Calculated properties

1. diamond cubic silicon, substitutional gold atom neighboring a substitutional indium atom, charge +1, spin 1/2, about Cs symmetry, nucleus: Si with 3 Si at 2.34 to 2.35 Å and 1 Au at 2.40 Å, with the most spin: PBEsol on HSE06 geometries (remark: the isotropic part lacks core polarization) isotropic ²⁹Si hyperfine coupling a -37.8 MHz, axial ²⁹Si hyperfine coupling b (A∥ = a + 2b) -19.5 MHz
2. 3C-silicon carbide (F-43m, #216), aluminum dopant on a silicon site neighboring a carbon vacancy defect, 3C polytype, charge 0, spin 1/2, about Cs symmetry, nucleus: Si with 4 C at 1.88 to 1.90 Å, 3.04 Å from the atom with the most spin: DD-PBE0 on HSE06 geometries (remark: the isotropic part lacks core polarization) isotropic ²⁹Si hyperfine coupling a -17.0 MHz, axial ²⁹Si hyperfine coupling b (A∥ = a + 2b) -1.74 MHz